First-principles data

Crystal, System, Theory, Remark, Result
gaseous Ru(O)H, name: hydridooxoruthenium, G0W0@ωB97X-D3(BJ)//ωB97X-D3(BJ), not checked against measurements, "IE of occupied level 13, numbered from the top with degenerate levels merged 28.6 eV"
gaseous Rh(acac)(CO), name: (acetylacetonato)(carbonyl)rhodium, G0W0@ωB97X-D3(BJ)//ωB97X-D3(BJ), not checked against measurements, "IE of occupied level 13, numbered from the top with degenerate levels merged 14.7 eV; IE of occupied level 14, numbered from the top with degenerate levels merged 15.2 eV; IE of occupied level 15, numbered from the top with degenerate levels merged 15.4 eV; IE of occupied level 16, numbered from the top with degenerate levels merged 16.3 eV; IE of occupied level 17, numbered from the top with degenerate levels merged 16.8 eV; IE of occupied level 18, numbered from the top with degenerate levels merged 17.9 eV"
gaseous SiF2(NEtMe), name: (ethylmethylamido)difluorosilicon, G0W0@ωB97X-D3(BJ)//ωB97X-D3(BJ), not checked against measurements, "IE of occupied level 13, numbered from the top with degenerate levels merged 16.4 eV; IE of occupied level 14, numbered from the top with degenerate levels merged 16.5 eV; IE of occupied level 15, numbered from the top with degenerate levels merged 17.1 eV; IE of occupied level 16, numbered from the top with degenerate levels merged 17.4 eV; IE of occupied level 17, numbered from the top with degenerate levels merged 17.4 eV; IE of occupied level 18, numbered from the top with degenerate levels merged 18.8 eV"
gaseous ScH(NEtMe)2, name: bis(ethylmethylamido)hydridoscandium, G0W0@ωB97X-D3(BJ)//ωB97X-D3(BJ), not checked against measurements, "IE of occupied level 13, numbered from the top with degenerate levels merged 15.0 eV; IE of occupied level 14, numbered from the top with degenerate levels merged 15.5 eV; IE of occupied level 15, numbered from the top with degenerate levels merged 15.9 eV; IE of occupied level 16, numbered from the top with degenerate levels merged 19.1 eV; IE of occupied level 17, numbered from the top with degenerate levels merged 21.4 eV; IE of occupied level 18, numbered from the top with degenerate levels merged 23.8 eV"